compound & symmetry & case & functional & remark & result \\
\hline
CVMo & #156 & - & MGGAC & - & DOS within ~0.2 eV of EF 0.517 states/eV per atom \\
TaV2Si6 (tantalum vanadium silicide) & #21 & - & vdW-DF3-opt2 & - & DOS within ~0.2 eV of EF 0.493 states/eV per atom \\
intermetallic CrSn2 & #180 & - & optB88-vdW & - & DOS within ~0.2 eV of EF 0.734 states/eV per atom; near-EF spin polarization 13.11 %; highest spin magnetic moment among all atomic sites 2.630 μ_B \\
intermetallic Ti2Co3Ir & #166 & shear strain of +3.38% between the [11-20] and [0001] directions & DFT-PBEsol & - & DOS within ~0.2 eV of EF 1.379 states/eV per atom; ΔE vs. the undeformed cell 5.346 meV atom⁻¹; shearing stress (τ) 3.987 GPa \\
TiNbMo2O6 (titanium niobium molybdenum oxide) & #146 & - & DFT-PBEsol & - & DOS within ~0.2 eV of EF 0.674 states/eV per atom; near-EF spin polarization -16.06 %; highest spin magnetic moment among all atomic sites 0.460 μ_B \\
intermetallic V2WRe2 & #166 & - & DFT-r2SCAN & - & DOS within ~0.2 eV of EF 0.489 states/eV per atom \\
Cd2Pt6Si (cadmium platinum silicide) & #12 & - & DFT-r2SCAN & doubtful & DOS within ~0.2 eV of EF 0.413 states/eV per atom \\
MgPt4PdSb (magnesium platinum palladium antimonide) & #123 & - & HSEsol & - & DOS within ~0.2 eV of EF 0.247 states/eV per atom \\
intermetallic Ti5Mo4 & #164 & biaxial ε∥ = -1.2%, (10-10) plane & DFT-r2SCAN & - & DOS within ~0.2 eV of EF 1.073 states/eV per atom; ΔE vs. the undeformed cell 3.489 meV atom⁻¹; direction-averaged in-plane stress σip (positive for tension) -2.936 GPa \\
Mo4NbN4 (molybdenum niobium nitride) & #87 & - & HSE12s & - & DOS within ~0.2 eV of EF 0.225 states/eV per atom \\
NbCdI4 (niobium cadmium iodide) & #12 & - & DFT (LDA) & - & DOS within ~0.2 eV of EF 0.671 states/eV per atom \\
Mg2SnHg2S5 (magnesium tin mercury sulfide) & #160 & pressure: 8 GPa & DFT-PBEsol & - & DOS within ~0.2 eV of EF 0.139 states/eV per atom \\
ZrIrSi & P-62m & - & SG4 & - & DOS within ~0.2 eV of EF 0.500 states/eV per atom \\
AuGeSb & #216 & uniaxially strained by +1% along [110] & DFT-HSE06 & - & DOS within ~0.2 eV of EF 0.190 states/eV per atom; mean Fermi velocity ⟨vF⟩ 9.187 10⁵ m/s \\
VMoSi3C5 & #156 & at the lattice parameters of TaMoSi3C5 & DFT-PBEsol & - & DOS within ~0.2 eV of EF 0.308 states/eV per atom \\
tungsten mononitride (WN) & #194 & at the lattice parameters of NbN & rSCAN & - & DOS within ~0.2 eV of EF 0.515 states/eV per atom \\